{"formula": "trigonal Rb3K3Cd6AsP5", "sg": "P31m", "xc": "PBEsol", "formation energy [eV atom⁻¹]": -0.34}
{"formula": "trigonal TiTa2Ru6Al3", "sg": "P-3m1", "xc": "HSE06", "formation energy [eV atom⁻¹]": -1.01}